At the rev-vdW-DF2 level, the coherent interface of Cu(111) with two sheets of h-BN (domain-matched at 1:1 surface unit cells, 0° twist, BN carrying strains of 0.7% and 0.7%) (remark: not checked against measurements; an idealized interface) shows a work of cleavage in Cu, interfacial layer retained at the interface of 2.69 J m-2.
According to r²SCAN+rVV10, (dimethylamino)dimethyl(octyl)silane adsorbed on amorphous SiO2 surface bearing 4.1 OH groups per nm² (supercell area of 2.90 nm²) (remark: crowded by its periodic images; one patch of a glass that a learned potential made; the slab has a lower form) has a minimum N(molecule)–H(surface) distance of 1.51 Å, a maximum Si-N bond strain in the molecule on adsorption of 4 % and a net Bader charge of the adsorbed molecule of 0.14 e.